Simulation summary

When Hg₄OF₂ in #122 is calculated with HSE06, the calculated E_g (direct) is 2.31 eV.
We ran r2SCAN+rVV10 on PbYCl₅ in #14 and found that its calculated E_g (direct) is 4.60 eV.